DFT results

| crystal | symmetry | case | theory | directionally averaged hole effective mass (harmonic mean) [mₑ] | strain-induced change in total energy [meV/atom] | average in-plane stress (σxx + σyy)/2 (tensile > 0) [GPa] |
|---|---|---|---|---|---|---|
| Ga5InN6 | No. 156 | +3% biaxial (0001) strain at constant perpendicular cell length | DFT (PBEsol) | 0.454 | 26.37 | 11.06 |